{"compound": "PuRbBr3", "space_group": "Pnma, #62", "method": "r2SCAN+U", "DOS-weighted average of E − E_VBM over occupied Br 4p states [eV]": -4.98}
{"compound": "Al2CaGeO6", "space_group": "C2/c, #15", "method": "DFT-r2SCAN", "m* of holes at 7° from the a-axis [mₑ]": 2.3, "hole effective mass mh* at 7° from the (001) normal [mₑ]": 5.4}
{"compound": "ZnBe2F6", "space_group": "C2/c", "method": "DFT-HSE06", "calculated energy gap [eV]": 8.5}
{"compound": "Cu2MgBa", "space_group": "R-3m, #166", "method": "DFT-r2SCAN", "mean atoms-in-molecules (AIM) basin volume for Ba [Å³]": 32.2, "mean atoms-in-molecules (AIM) basin volume for Mg [Å³]": 9.9, "mean atoms-in-molecules (AIM) basin volume for Cu [Å³]": 28.6}
{"compound": "CdSr4F10", "space_group": "I4/m, #87", "method": "DFT-r2SCAN", "electronic band gap at the r2SCAN level without SOC [eV]": 6.11}
{"compound": "Zn6Ti5Zr", "space_group": "Immm, #71", "method": "DFT-r2SCAN", "number of electrons in occupied 4d states per Zr atom": 3.7, "EF-referenced center of mass of the occupied Zr 4d partial DOS [eV]": -1.82, "number of electrons in occupied 3d states per Ti atom": 3.2, "EF-referenced center of mass of the occupied Ti 3d partial DOS [eV]": -1.40, "number of electrons in occupied 3d states per Zn atom": 9.9, "EF-referenced center of mass of the occupied Zn 3d partial DOS [eV]": -7.34}
{"compound": "Ba2SbO4", "space_group": "I4/mmm, #139", "method": "DFT-r2SCAN", "λ at the reflectance dip [nm]": 610, "reflectance at the dip minimum [%]": 5}
{"compound": "IrRuCoTa", "space_group": "Pmmm, #47", "method": "DFT-r2SCAN", "interband contribution to ε2 at 0.5 eV": 67, "interband contribution to ε2 at 0.75 eV": 51, "interband contribution to ε2 at 1 eV": 42, "interband contribution to ε2 at 1.25 eV": 33, "interband contribution to ε2 at 1.5 eV": 29, "interband contribution to ε2 at 2 eV": 34}
{"compound": "Pt4Co3Mn", "space_group": "Pmma, #51", "method": "DFT-r2SCAN", "N(EF) including spin-orbit coupling [per eV per atom]": 0.54, "E_coh (SOC) [eV atom⁻¹]": 4.96}
{"compound": "IrRhGe2", "space_group": "P21/m, #11", "method": "DFT-r2SCAN", "rhodium electric field gradient (Vzz) [×10²¹ V/m²]": 7.28, "asymmetry parameter η of the Rh EFG tensor": 0.59}
{"compound": "MnCuS2", "space_group": "I-42d, #122", "method": "DFT-r2SCAN", "λ at the reflectance dip [nm]": 700, "reflectance at the dip minimum [%]": 2}
{"compound": "BiZr", "space_group": "P4/nmm, #129", "method": "r2SCAN+rVV10", "Zr 4d PDOS at EF (states/eV/Zr atom)": 0.80, "Bi 6s PDOS at EF (states/eV/Bi atom)": 0.022, "Bi 6p PDOS at EF (states/eV/Bi atom)": 0.22}